DFT results

YAlC in Cmcm, orthorhombic, Zn substituting for Al (ZnAl), 1 out of 12
functional: r²SCAN
lattice parameter along the a axis: 3.416 angstrom
b-axis lattice constant: 11.41 angstrom
c-axis lattice parameter: 5.032 angstrom
avg. dopant–NN distance (2 neighbors): 2.156 angstrom
relative variation of the volume per atom: -0.249 %

SrCa2YSe4 in P2/m, monoclinic, neutral Ca on the Y site (CaY), 32-atom supercell, referenced to the pure elements
functional: GGA-PBEsol
E_f: -0.49 eV

CaAu8Al4 in C2/m, monoclinic, In substituting for Al (InAl), 1 out of 8
functional: HSE
D(E) averaged from about 0.4 eV below to about 0.4 eV above EF: 0.264 states/eV per atom

Sc5AlN6(010) surface in Cmmm, orthorhombic, thickness t = 13.2 Å
functional: PET-OMAD-S (machine-learned potential)
surface energy γ: 1.22 J m⁻²

FeBi2F8(010) surface in C2/m, monoclinic, thickness t = 11.0 Å
functional: HSE
largest local spin magnetic moment μ_spin: 3.588 Bohr magnetons

RbGdO2 in R-3m, (11-20) surface, 5.3 Å film
functional: PBEsol+SOC
calculated band gap: 1.28 eV

Sn4PtS5Se5 in Cm, monoclinic, 2D form, 1-layer
functional: r²SCAN+D3(BJ)
remark: doubtful
ionization potential: 6.24 eV

GaAl2As2Sb in P1, triclinic, Zn substituting for Ga (ZnGa) (next to 3 As and 1 Sb), 1 out of 4
functional: r²SCAN
lattice parameter along the a axis: 4.106 angstrom
b-axis lattice constant: 7.085 angstrom
c-axis lattice parameter: 10.99 angstrom
avg. dopant–NN distance (4 neighbors): 2.509 angstrom
relative variation of the volume per atom: -0.584 %

MgY3N in R-3c, rhombohedral
functional: BEEF-vdW
D(E) averaged from about 0.2 eV below to about 0.2 eV above EF: 0.899 states/eV per atom

TiTa4Mo5 in P4/mmm, Hf substituting for Ti, 1 in 4
functional: r²SCAN+SOC
D(E) averaged from about 0.4 eV below to about 0.4 eV above EF: 0.929 states/eV per atom

NiHfAs2(001) surface in Pnma, orthorhombic, thickness t = 6.5 Å
functional: r²SCAN
average nearest-neighbor distance ⟨dNN⟩: 2.447 angstrom
film thickness (nucleus to nucleus): 5.487 angstrom
minimum distance between any two atoms: 2.350 angstrom

MgCdS2(100) surface in Pna21, orthorhombic, thickness t = 10.6 Å
functional: HSEsol
calculated band gap: 3.21 eV